γ-indium monoselenide, Cu interstitial (Cu_i); HSE06; nearest-neighbour Cu–Se distance, charge state +1 2.32 Å
monoclinic arsenic selenide (#14), Cu interstitial (Cu_i); DD-RSH-CAM; nearest-neighbour Cu–Se distance, charge state +2 2.53 Å; nearest-neighbour Cu–Se distance, charge state +1 2.44 Å; nearest-neighbour Cu–As distance, charge state -1 2.38 Å
zinc-blende ZnSe, Zn-site Cu (Cu_Zn); DD-RSH-CAM; nearest-neighbour Cu–Se distance, charge state 0 2.42 Å; off-centre displacement of the Cu atom at charge 0 0.03 Å; nearest-neighbour Cu–Se distance, charge state -1 2.43 Å; off-centre displacement of the Cu atom at charge -1 0.00 Å